Calculated properties

LDA on PBEsol geometries run on RuAl [Pm-3m], randomly placed Al vacancies, 2.8 per 100 lattice sites, or 6% of the Al sites, begun with parallel moments (remark: relaxed without spin) finished: average magnitude of the atomic magnetic moments = 0.00 μ_B, highest absolute value of the atom-resolved magnetic moments mi = 0.01 μ_B
LDA on PBEsol geometries run on Al3Ti [I4/mmm], titanium atoms randomly occupying aluminum lattice sites, D022, 3.1 in every 100 lattice sites or 4% of the Al sublattice, spin-polarized start with aligned moments (remark: relaxed without spin) finished: average magnitude of the atomic magnetic moments = 0.00 μ_B, highest absolute value of the atom-resolved magnetic moments mi = 0.00 μ_B
DFT-PBEsol run on MoSi2 [I4/mmm], antisite mixing between the sublattices, LRO parameter η = 0.76 (η = 1 perfectly ordered, η = 0 random), spins initialized parallel (remark: relaxed without spin) finished: average magnitude of the atomic magnetic moments = 0.00 μ_B, highest absolute value of the atom-resolved magnetic moments mi = 0.00 μ_B